Computed values

[DFT (LDA)] Nb1 Ru1 Ta2(1 1 0) slab in No. 225, 13.5 Å film: WF = 4.69 eV